Sn6GeSi9 [Cm], neutral vacant tin site (site 1 of 6), 48-atom supercell, elemental reference states; DFT (PBEsol) (remark: doubtful: a label or description may not fit the structure that was computed); formation energy 2.01 eV
HfNb2TiO8 [Pm]; HSE06 hybrid DFT; DOS near EF (about ±0.4 eV) 0.129 states/eV per atom
Ti5Rh3 [P63/mcm]; HSE06 hybrid DFT; DOS near EF (about ±0.4 eV) 0.861 states/eV per atom
Mg2AgO6I [R3], neutral I-on-Mg antisite (site 1 of 2), 40-atom cell, from the pure elements; r2SCAN meta-GGA; formation energy 8.51 eV
Ta3WC3 [R3m], neutral tungsten interstitial, 28-atom supercell; HSE06 hybrid DFT; DOS near EF (about ±0.4 eV) 0.308 states/eV per atom
CoNi2Al2, (10-11) thin film, ~9 Å thick, indexed on the ordered crystal's axes, outermost Al replaced by Cu; HSE06 hybrid DFT; net spin moment 0.51 μB/atom
LaScAl2 [P4/mmm]; BLYP; DOS near EF (about ±0.2 eV) 0.582 states/eV per atom; average Fermi velocity 3.790 10⁵ m/s
Fe3Co2Pd4Ni3 [Pmm2], neutral vacant palladium site (site 2 of 4), 48-atom supercell, elemental reference states; DFT (PBEsol); formation energy 2.18 eV